Computed values

When Sc4PdNi2Cu in R-3m (+1% biaxial strain in the (10-10) plane) is calculated with DFT-r2SCAN, the lattice constant c is 22.46 Å, the density is 5.812 g/cm³, the mean distance to the nearest neighbour is 2.753 Å, the shortest distance from Cu to its first shell of neighbours is 2.753 Å, the longest distance from Cu to its first shell of neighbours is 2.783 Å and the strain normal to the (10-10) plane is -0.901 %.